Simulation summary

1. CaTiSeO6 (space group P312): WC (remark: doubtful: it includes the strain energy of another functional's geometry) energy of formation -2.09 eV/atom
2. BeCu2SiTeSe3 (space group P1, No. 1), P1 ordered phase, 50% dissimilar pairs: PBEsol+D3 (remark: doubtful: it includes the strain energy of another functional's geometry) energy relative to the P1 order with 67% unlike pairs 110.0 meV/atom
3. TiMoAs2 (space group Pmc21): r2SCAN meta-GGA energy of formation -0.67 eV/atom
4. Ba3FeTa2O9 (space group P-3m1, No. 164), +1.5% (0001) biaxial strain: CHGNet 0.3.0 (machine-learned potential) energy relative to the unstrained cell 3.944 meV/atom, mean in-plane stress, positive in tension 2.898 GPa